Simulation summary

Calculations on the reaction [C2H5O]* + Mo(cht)(CO)3 → [C2H5O]Mo(cht)(CO)2* + CO (Mo(cht)(CO)3 = tricarbonyl(cycloheptatriene)molybdenum) at a full inhibitor layer of ethanol (bound by EtOH → C2H5O* + ½ H2; 5.9 per nm²) on clean Mo(110) (cell footprint 1.54 nm²) with optB88-vdW//r2SCAN+rVV10 (remark: not checked against measurements; a spectator ligand has slipped on or left its metal) yield a reaction energy to the fully separated products, referenced to the separated reactants of 1.33 eV.
Calculations on Ru(10-15): cyclo[CCHCH2CH(O)CHCH]* → cyclo[CCHCHCH(O)CHCH]* + H* with RPBE//rev-vdW-DF2 (remark: not checked against measurements) yield a reaction energy for separately adsorbed reactants and products of -0.58 eV.